Computed values

When monoclinic AuClTe [P21/c, monoclinic] is calculated with r2SCAN+rVV10, the layer electron affinity is 4.99 eV, the layer thickness between outermost nuclei is 3.83 Å, the layer spacing in the crystal is 6.05 Å and the shortest contact between layers is 3.32 Å.
When a small electron polaron in orthorhombic Ga2InN3 [Cmc21, orthorhombic] is calculated with DFT (r2SCAN) (remark: no self-trapped carrier was found), the trapping energy is 0.00 eV.